First-principles data

r²SCAN-D4//PBE0-D3(BJ) predicts that the gas-phase reaction Al(N(CH3)2)2(Me-amd) → Al(CH3NC(CH2)NCH3)(N(CH3)2) + HN(CH3)2 (Me-amd: N,N'-dimethylacetamidinate) (remark: the same calculation in ωB97M-V missed its lab check on main-group barriers; the saddle lies below the separated products) has a ΔH‡ at 298 K for one step of 157.2 kJ/mol.
ωB97M(2)//PBE0-D3(BJ) predicts that the gas-phase reaction Ru(acac)3 + NH3 → Ru(NH2)(acac)2 + Hacac (acac: acetylacetonato) (remark: not checked against measurements; the saddle lies below the separated products; a lower saddle may have been missed; the barrier from the reactants' complex may be much higher) has a one-step barrier height in enthalpy at 298 K with respect to the free reactants of 111.2 kJ/mol.
r²SCAN-D4//PBE0-D3(BJ) predicts that the gas-phase reaction SiF3(NEtMe) → SiF3(NHMe) + C2H4 (remark: not checked against measurements) has an enthalpy of activation, ΔH‡, at T = 298 K for one step of 286.3 kJ/mol.
r²SCAN-D4//PBE0-D3(BJ) predicts that the gas-phase reaction SiF3(StBu) → SiF3(SH) + Me2C=CH2 (remark: not checked against measurements) has an enthalpy of activation, ΔH‡, at T = 298 K for one step of 158.7 kJ/mol.
ωB97M-V//ωB97X-D3(BJ) predicts that the gas-phase reaction MoH2Cp2 + Si(OH)(NH2)3 → MoH(OSi(NH2)3)Cp2 + H2 (second reactant: a molecular model of a silanol on nitride; surface modeled: silicon nitride) (remark: not checked against measurements) has an enthalpy of activation at 298 K (singlet pathway, from separated reactants) of 194.2 kJ/mol.
CCSD(T)//PBE0-D3(BJ) gives the gas-phase reaction BH2(NEt2) → BH2(NHEt) + C2H4 (remark: not checked against measurements) an enthalpy of activation, ΔH‡, at T = 298 K for one step of 366.6 kJ/mol.
ωB97M(2)//PBE0-D3(BJ) predicts that the gas-phase reaction CrCp2 + H2O → CrCp(OH) + CpH (remark: not checked against measurements; a ground state's spin is unsure; the products need a change of spin; the barrier from the reactants' complex may be much higher) has a one-step barrier height in enthalpy at 298 K with respect to the free reactants of 152.3 kJ/mol.
ωB97M-V//ωB97X-D3(BJ) predicts that the gas-phase reaction Ru(EtCp)(dmpd) + C6H5OH → Ru(OC6H5)(EtCp) + Hdmpd (second reactant: a molecular model of a phenolic hydroxyl; surface modeled: an oxidised carbon mask, or a resist; Hdmpd: 2,4-dimethyl-1,3-pentadiene, dmpd: 2,4-dimethylpentadienyl) (remark: not checked against measurements; the saddle lies below the separated products; part of the path wasn't followed, so the barrier may be higher) has an enthalpy of activation at 298 K (singlet pathway, from separated reactants) of 68.3 kJ/mol.
PBE0-D3(BJ)//ωB97X-D3(BJ) gives the abstraction WOF₄(g) + H(g) → WOF₃(g) + HF(g) (remark: the same calculation in ωB97M-V missed its lab check on activation energies; strong spin-orbit coupling is left out) a Δ‡H at 298 K (doublet PES, referenced to separated reactants) of 59.6 kJ/mol.
r²SCAN-D4//PBE0-D3(BJ) predicts that the gas-phase reaction YH3 + NH3 → YH2(NH2) + H2 (remark: not checked against measurements; the reactants first form a complex; the barrier from the reactants' complex may be much higher) has a one-step barrier height in enthalpy at 298 K with respect to the free reactants of -96.2 kJ/mol.
r²SCAN-D4//PBE0-D3(BJ) predicts that the gas-phase reaction BiH2(iBu) → BiH + isobutane (remark: not checked against measurements; the products need a change of spin) has an enthalpy of activation, ΔH‡, at T = 298 K for one step of 137.3 kJ/mol.
PBE0-D3(BJ) gives the gas-phase reaction SnCl3(OMe) → SnHCl3 + HCHO (remark: not checked against measurements) an enthalpy of activation, ΔH‡, at T = 298 K for one step of 221.3 kJ/mol and a molar entropy of activation for one step at 298 K and 1 bar of -7 J/(mol K).
CCSD(T)//PBE0-D3(BJ) gives the gas-phase reaction TiCp2HMe → TiCp2 + CH4 (remark: not checked against measurements; the products need a change of spin) an enthalpy of activation, ΔH‡, at T = 298 K for one step of 68.4 kJ/mol.
ωB97M-V//PBE0-D3(BJ) gives the gas-phase reaction Ca(dmap)2 + H2O → Ca(OH)(dmap) + Hdmap (dmap: 1-dimethylamino-2-propoxo) (remark: not checked against measurements; the saddle lies below the separated products; the reactants first form a complex; the barrier from the reactants' complex may be much higher) a one-step barrier height in enthalpy at 298 K with respect to the free reactants of -95.1 kJ/mol, a one-step Gibbs activation energy at 298 K and 1 bar with respect to the free reactants of -46 kJ/mol, a one-step Gibbs activation energy at 500 K and 1 bar with respect to the free reactants of -12 kJ/mol and a one-step Gibbs activation energy at 700 K and 1 bar with respect to the free reactants of 22 kJ/mol.
r²SCAN-D4//PBE0-D3(BJ) gives the gas-phase reaction Ru(allyl)2(cod) + H2 → Ru(allyl)H(cod) + propene (cod: 1,5-cyclooctadiene) (remark: not checked against measurements; oxidative addition wasn't searched) a one-step barrier height in enthalpy at 298 K with respect to the free reactants of 108.2 kJ/mol.
ωB97M(2)//PBE0-D3(BJ) gives the gas-phase reaction Rh(CH2CHCH2)3 → Rh(CH2CHCH2) + CH2CHCH2CH2CHCH2 (remark: the same calculation in ωB97M-V missed its lab check on main-group barriers; the saddle lies below the separated products) a ΔH‡ at 298 K for one step of 120.3 kJ/mol.
r²SCAN-D4//PBE0-D3(BJ) gives the gas-phase reaction Si(nPr)(OMe)3 → SiH(OMe)3 + propene (remark: not checked against measurements) an enthalpy of activation, ΔH‡, at T = 298 K for one step of 301.7 kJ/mol.
ωB97M-V//PBE0-D3(BJ) gives the gas-phase reaction Ti(C5Me5)(OMe)3 + H2O → Ti(OH)(OMe)3 + C5Me5H (remark: not checked against measurements; the barrier from the reactants' complex may be much higher) a one-step barrier height in enthalpy at 298 K with respect to the free reactants of 115.8 kJ/mol, a one-step Gibbs activation energy at 298 K and 1 bar with respect to the free reactants of 162 kJ/mol, a one-step Gibbs activation energy at 500 K and 1 bar with respect to the free reactants of 194 kJ/mol and a one-step Gibbs activation energy at 700 K and 1 bar with respect to the free reactants of 225 kJ/mol.
PBE0-D3(BJ) predicts that the gas-phase reaction VCp2 + NH3 → VCp(NH2) + CpH (remark: not checked against measurements; the saddle lies below the separated products; the barrier from the reactants' complex may be much higher) has a one-step barrier height in enthalpy at 298 K with respect to the free reactants of 150.6 kJ/mol and an entropy of activation at 298 K and 1 bar (elementary step, from separated reactants) of -118 J/(mol K).
ωB97M-V//ωB97X-D3(BJ) predicts that the gas-phase reaction MoCp2 + Si(NH2)4 → MoH(NHSi(NH2)3)Cp2 (second reactant: a molecular model of an amino group; surface modeled: silicon nitride) (remark: not checked against measurements) has an enthalpy of activation at 298 K (triplet pathway, from separated reactants) of 153.2 kJ/mol.
PBE0-D3(BJ) predicts that the gas-phase reaction Sc(Me-amd)Cp2 → Sc(CH3NC(CH2)NCH3)Cp + CpH (Me-amd: N,N'-dimethylacetamidinate) (remark: the same calculation in ωB97M-V missed its lab check on main-group barriers; the saddle lies below the separated products) has a ΔH‡ at 298 K for one step of 215.2 kJ/mol and a S(TS) − S(reactants) at 298 K and 1 bar, single step of -48 J/(mol K).
rev-vdW-DF2//PBE0-D3(BJ) gives the gas-phase reaction SiH(CH3)3 → Si(CH3)2 + CH4 (remark: the same calculation in ωB97M-V missed its lab check on main-group barriers) a ΔH‡ at 298 K for one step of 279.6 kJ/mol.
ωB97M-V//ωB97X-D3(BJ) predicts that the gas-phase reaction Hf(N(CH3)2)3Cp + C6H5OH → Hf(OC6H5)(N(CH3)2)3 + CpH (second reactant: a molecular model of a phenolic hydroxyl; surface modeled: an oxidised carbon mask, or a resist) (remark: not checked against measurements) has an enthalpy of activation at 298 K (singlet pathway, from separated reactants) of 47.0 kJ/mol.
optB88-vdW//PBE0-D3(BJ) predicts that the gas-phase reaction CH3NHCN → CH2NCN + H2 (remark: the same calculation in ωB97M-V missed its lab check on main-group barriers) has a ΔH‡ at 298 K for one step of 365.6 kJ/mol.
ωB97M-V//ωB97X-D3(BJ) gives the gas-phase abstraction ReF6 + H → ReF5 + HF (remark: this method missed its lab check on activation energies; strong spin-orbit coupling is left out) an enthalpy of activation at 298 K (triplet pathway, from separated reactants) of 25.9 kJ/mol.
PBE0-D3(BJ)//ωB97X-D3(BJ) predicts that the gas-phase silylation reaction CuI + SiH₄ → Cu(SiH₃) + HI (remark: not checked against measurements; the saddle lies below the separated products) has an enthalpy of activation at 298 K (singlet pathway, from separated reactants) of 62.9 kJ/mol.
ωB97M-V//PBE0-D3(BJ) gives the gas-phase reaction ZnH(NEt2) → Zn + HNEt2 (remark: not checked against measurements; spin-contaminated) an enthalpy of activation, ΔH‡, at T = 298 K for one step of 265.6 kJ/mol, a single-step barrier height in Gibbs free energy at 298 K and 1 bar of 264 kJ/mol, a single-step barrier height in Gibbs free energy at 500 K and 1 bar of 264 kJ/mol and a single-step barrier height in Gibbs free energy at 700 K and 1 bar of 263 kJ/mol.
CCSD(T)//PBE0-D3(BJ) gives the gas-phase reaction VOCl3 + NH3 → VOCl2(NH2) + HCl (remark: not checked against measurements; the barrier from the reactants' complex may be much higher) a one-step barrier height in enthalpy at 298 K with respect to the free reactants of 77.8 kJ/mol.
CCSD(T)//ωB97X-D3(BJ) gives the gas-phase ligand exchange ZrCl4 + SiH2I2 → ZrCl3I + SiH2ClI (remark: not checked against measurements; its basis overbinds saddles with such heavy atoms, so the barrier is probably too low) an enthalpy of activation at 298 K (singlet pathway, from separated reactants) of 76.1 kJ/mol.
PW6B95-D3(BJ)//ωB97X-D3(BJ) (ωB97X-V for some structures) gives the gas-phase formation of MoHI₃ and SiH₃SiH₂I from MoI₄ and Si₂H₆ via ligand exchange (remark: not checked against measurements; the saddle lies below the separated products) an enthalpy of activation at 298 K (triplet pathway, from separated reactants) of 57.6 kJ/mol.
ωB97M-V//PBE0-D3(BJ) in PySCF predicts that the gas-phase reaction TeH(OtBu) → TeH(OH) + Me2C=CH2 (remark: not checked against measurements) has an enthalpy of activation, ΔH‡, at T = 298 K for one step of 227.0 kJ/mol.
CCSD(T)//PBE0-D3(BJ) gives the gas-phase reaction MoF5 + SiH4 → MoHF4 + SiH3F (remark: not checked against measurements) a one-step barrier height in enthalpy at 298 K with respect to the free reactants of 42.6 kJ/mol.